Computed values

Formula; Space group; System; Method; Remark; Result
α-TeO₂; P4₁2₁2; +2% biaxial strain in the (001) plane; DFT (PBEsol); -; "harmonic mean of the directional hole effective masses 2.175 m₀; median optical transition energy 5.457 eV; elastic strain energy 2.613 meV/atom; direction-averaged in-plane stress σip (positive for tension) 1.671 GPa"
Hg₃Pb₄S₆Se; R3m; on the lattice of Cd4Hg3S6Se; DFT (r2SCAN); doubtful: the gap is so narrow that the bands may be inverted; harmonic mean of the directional hole effective masses 1.239 m₀
AgSr₂Sb; Fm3̄m; -; DFT (r2SCAN); doubtful: the gap is so narrow that the bands may be inverted; harmonic mean of the directional hole effective masses 0.082 m₀
C₁₀H₈I₂N₂Pt; C2/c; at 1.5 GPa; rVV10; doubtful: the cell may not be fully relaxed; harmonic mean of the directional hole effective masses 2.707 m₀